First-principles data

orthorhombic SrPtCuAl₅ (space group Imm2, No. 44), neutral Alᵢ defect, 32-atom supercell by PBEsol -> mean density of states in a window of roughly ±0.4 eV centred on EF 0.302 states/eV per atom